First-principles data

Task: estimate the PBEsol result for BaCaTi2O6 (barium calcium titanium oxide) (#123) ([110]–[001] shear strain: +4.5%).
Answer: electron effective mass m* 0.55 m_0

Q: What does AM05 give for HfSiC2 (#156) (uniaxial ε_[0001] = +2%, ε⊥ = 0)?
A: The electron effective mass m* is 0.37 m_0.

Task: estimate the GFN1-xTB (tight binding) result for HfTi3O8 (hafnium titanium oxide) (#8) (-1.5% (001) biaxial strain).
Answer: electron effective mass m* 2.00 m_0

Task: estimate the GFN1-xTB (tight binding) result for W2Mo2Se7Te (Pm) (remark: doubtful: it relaxed to a cell whose proportions differ from the given one's by over 8%).
Answer: electron effective mass m* 0.69 m_0

Q: What does PBE+D3(BJ) give for InGa2B2As5 (I-4m2) (remark: doubtful: the gap is so narrow that the bands may be inverted)?
A: The electron effective mass m* is 0.05 m_0.

Task: estimate the PBE result for La2BiAlO6 (P-6m2) (on the lattice of La2YAlO6).
Answer: electron effective mass m* 0.60 m_0

Task: estimate the PBE result for 21R-SiC (R3m) (+4.5% uniaxial strain along [1-100], other dimensions held).
Answer: electron effective mass m* 0.40 m_0
In experiments on unstrained SiC (phase not stated), the electron mass is 0.6 m_e (mean value).

Task: estimate the PBE result for CsBa2AsCl2 (#187).
Answer: electron effective mass m* 0.33 m_0